Within r2SCAN+rVV10, the band of the rock of CH3 bonded to Al (mixed with the motion of the slab's own bonds; 2 modes per cell) at the reacting site after the step O-SiMe3* + AlMe2(OiPr) → O-AlMe(OiPr)* + SiMe4 (earlier: SiMe3(NMe2) binds at O-H and loses NMe2 as HNMe2) on α-cristobalite SiO2(101) surface with 4.9 single silanol groups per nm² (1.6 nm² cell) (remark: not checked against measurements; the product may have lower forms; less sure, as it couples to atoms that were held) is found to have an IR intensity per cell with the field normal to the surface of 24 km/mol.